1. B₂In₅PSb₆ [R3m, no. 160]: r²SCAN ΔEf 0.1 eV/atom
2. GeHfNbTi [P4mm, no. 99], using the HfTiNbSn cell parameters: PBEsol density of states within about 0.2 eV of the Fermi energy 0.814 states/eV per atom, average electron speed at the Fermi level 3.120 10⁵ m/s
3. Ca₂S₃Sn [Immm, no. 71]: r²SCAN volume per atom 24 Å3/atom
4. strontium hafnate (SrHfO₃) [R-3, no. 148], -1% biaxial strain parallel to (0001): r²SCAN wavenumber of the lowest-lying optical phonon at the Brillouin zone centre (negative if imaginary) 116.1 1/cm, orientationally averaged electronic relative permittivity εr,∞ 3.627, orientationally averaged refractive index in the long-wavelength limit 1.904, birefringence (ne − no) -0.079
5. SrAg2S2 [P-3m1]: evGW0@PBEsol theoretical smallest valence-to-conduction band gap at the same k-point 1.692 eV
6. S₅SeSnZr₂ [P3m1, no. 156]: HSE06+D3(BJ) theoretical smallest valence-to-conduction band gap at the same k-point 1.887 eV
7. Cu₂InPdSn₈ [I4/mmm, no. 139]: PBEsol wavenumber of the lowest-lying optical phonon at the Brillouin zone centre (negative if imaginary) 47.71 1/cm
8. CdZn3Se2Te2 [Pm], -3.6% biaxial strain in the (010) plane, other dimensions held: HSE06 (remark: without LO-TO splitting) highest Γ-point phonon frequency 233 1/cm
9. AgMgSc₄ [P4/mmm, no. 123]: PBEsol volume per atom 22 Å3/atom
10. Cd3Ga3Bi3SeS2 [Cm]: r2SCAN+rVV10+SOC density of states within about 0.4 eV of the Fermi energy 0.038 states/eV per atom
11. FeRuRh10 [C2/m]: HSE06 (remark: not the ground state; doubtful) ΔEf -0.1 eV/atom
12. Ga₂STe₃Zn [P1, no. 1]: PBEsol+D3(BJ) effective mass of electrons 0.18 m_e
13. Ag2GeTe3 [Cm]: HSE06 density of states within about 0.4 eV of the Fermi energy 0.129 states/eV per atom
14. Ga₂S₂Te [I4₁md, no. 109]: LDA ΔEf -0.7 eV/atom
15. AlP [P42/mnm], +1.5% biaxial strain in the (100) plane: PBEsol (remark: without LO-TO splitting) highest Γ-point phonon frequency 449 1/cm
16. ordered Sr₀.₅Ca₀.₅Br [R-3m, no. 166], -3% axial strain in the [1-100] direction: r²SCAN density of states within about 0.2 eV of the Fermi energy 0.560 states/eV per atom, average electron speed at the Fermi level 3.170 10⁵ m/s, E(ε) − E(0) 1.745 meV/atom, uniaxial stress (+ tensile, − compressive) -0.504 GPa